Computed values

* TiAl3 (112) deposited on AlN (11-20): r²SCAN+rVV10 with HSE06 band edges (remark: this method failed a lab check: a barrier's change between two metals on one substrate) electron barrier 2.32 eV, hole barrier 3.33 eV
* Gd2BiO2 (001) deposited on MgO (100), lattice match 2: r²SCAN+rVV10 with HSE06 band edges (remark: this method failed a lab check: a barrier's change between two metals on one substrate; 4f levels left out) electron barrier 4.97 eV, hole barrier 1.72 eV